Calculated properties

VNp3K2O12 (space group C2/m, #12) was studied in HSE06, where its calculated energy gap equals 2.67 eV.